* interstitial hydrogen near the interface between amorphous SiO2 and the underlying amorphous InGaZnO4, depth of 0.3 Å in amorphous SiO2 from interface 2, 1 O neighbor(s) in charge state +1, 1 In and 1 Zn neighbor(s) in charge state -1: HSE06 (remark: one site in one model; one charge is only metastable; the H stays a proton, with its electrons on the stack's own atoms; a charge may be bound only by the small cell; this method missed its lab check) 0/-1 trap level above the valence band edge of amorphous InGaZnO4 3.36 eV, thermodynamic transition level (0/-1), energy below the conduction band minimum of amorphous InGaZnO4 -0.74 eV, 0/-1 trap level above the valence band edge of amorphous SiO2 4.50 eV, thermodynamic transition level (0/-1), energy below the conduction band minimum of amorphous SiO2 2.97 eV